{"formula": "diamond cubic silicon", "case": "gold–hydrogen complex (Au_Si–Hᵢ), charge 0, spin 1, about Cs symmetry, nucleus: H with 1 Si at 1.69 Å and 1 Au at 1.71 Å, part of the defect, 1.71 Å from the atom with the most spin", "xc": "DD-PBE0 on HSE06 geometries", "remark": "the ground state is unsure", "isotropic hyperfine constant a of the ¹H nucleus [MHz]": -10.3, "axial component b of the ¹H hyperfine tensor (with A∥ = a + 2b) [MHz]": 1.26, "Voronoi spin population of the atom [electrons]": 0.049}
{"formula": "4H-silicon carbide", "case": "germanium–hydrogen complex (Ge_Si–Hᵢ), 4H polytype, charge 0, spin 1/2, on the quasi-cubic site of Si, about Cs symmetry, nucleus: H with 3 Si at 1.93 to 1.95 Å and 3 C at 2.09 to 2.12 Å, part of the defect and with the most spin", "xc": "DD-PBE0 on HSE06 geometries", "remark": "this charge is never the stable one", "isotropic hyperfine constant a of the ¹H nucleus [MHz]": 1020, "axial component b of the ¹H hyperfine tensor (with A∥ = a + 2b) [MHz]": -0.43, "Voronoi spin population of the atom [electrons]": 0.468}
{"formula": "sinoite (disilicon dinitride oxide)", "case": "phosphorus–hydrogen complex (P_Si–Hᵢ), charge -1, spin 1/2, about C1 symmetry, nucleus: H with 1 N at 1.03 Å, part of the defect, 2.75 Å from the atom with the most spin", "xc": "PBEsol on HSE06 geometries", "remark": "this charge is never the stable one", "isotropic hyperfine constant a of the ¹H nucleus [MHz]": -0.20, "axial component b of the ¹H hyperfine tensor (with A∥ = a + 2b) [MHz]": 2.28, "Voronoi spin population of the atom [electrons]": 0.003}
{"formula": "α-aluminum oxide", "case": "vacancy–hydrogen complex (V_Al–Hᵢ), charge 0, spin 1, about C1 symmetry, nucleus: H with 1 O at 0.98 Å, part of the defect, 3.22 Å from the atom with the most spin", "xc": "DD-PBE0 on HSE06 geometries", "remark": "the ground state is unsure", "isotropic hyperfine constant a of the ¹H nucleus [MHz]": -0.28, "axial component b of the ¹H hyperfine tensor (with A∥ = a + 2b) [MHz]": 2.89, "Voronoi spin population of the atom [electrons]": 0.004}
{"formula": "alpha-quartz silicon dioxide", "case": "boron–hydrogen complex (B_Si–Hᵢ), charge -1, spin 1/2, about C1 symmetry, nucleus: H with 6 O at 2.21 to 2.49 Å and 2 Si at 2.37 to 2.47 Å, part of the defect and with the most spin", "xc": "HSE", "remark": "this charge is never the stable one", "isotropic hyperfine constant a of the ¹H nucleus [MHz]": 1426, "axial component b of the ¹H hyperfine tensor (with A∥ = a + 2b) [MHz]": 3.27, "Voronoi spin population of the atom [electrons]": 0.816, "site-projected net spin of s character (PAW sphere) [electrons]": 0.380, "local p-channel spin population (PAW-sphere projection) [electrons]": 0.001}
{"formula": "zinc-blende SiGe", "sg": "F-43m", "case": "C on Si's site next to interstitial H, an ordered alloy, charge 0, spin 1/2, about C3v symmetry, nucleus: H with 1 C at 1.11 Å, part of the defect, 2.16 Å from the atom with the most spin", "xc": "r²SCAN on HSE06 geometries", "isotropic hyperfine constant a of the ¹H nucleus [MHz]": -24.1, "axial component b of the ¹H hyperfine tensor (with A∥ = a + 2b) [MHz]": 17.7, "Voronoi spin population of the atom [electrons]": 0.124}
{"formula": "monoclinic zirconium dioxide", "sg": "P2₁/c", "case": "hydrogen–hydrogen complex (Hᵢ–Hᵢ), charge -1, spin 1/2, about C1 symmetry, nucleus: H with 1 O at 0.98 Å and 1 Zr at 2.40 Å, part of the defect, 2.4 Å from the atom with the most spin", "xc": "DD-PBE0 on HSE06 geometries", "remark": "this charge is never the stable one", "isotropic hyperfine constant a of the ¹H nucleus [MHz]": 12.3, "axial component b of the ¹H hyperfine tensor (with A∥ = a + 2b) [MHz]": 2.42, "Voronoi spin population of the atom [electrons]": 0.015}
{"formula": "monoclinic HfO2", "sg": "P21/c", "case": "C on O's site next to interstitial H, charge 0, spin 1/2, on the O site with 3 Hf at a mean 2.08 Å, about C1 symmetry, nucleus: H with 1 C at 1.10 Å and 1 Hf at 2.24 Å, part of the defect, 1.1 Å from the atom with the most spin", "xc": "HSE", "remark": "this charge is never the stable one", "isotropic hyperfine constant a of the ¹H nucleus [MHz]": -35.6, "axial component b of the ¹H hyperfine tensor (with A∥ = a + 2b) [MHz]": -16.1, "Voronoi spin population of the atom [electrons]": 0.064, "site-projected net spin of s character (PAW sphere) [electrons]": -0.009, "local p-channel spin population (PAW-sphere projection) [electrons]": 0.006}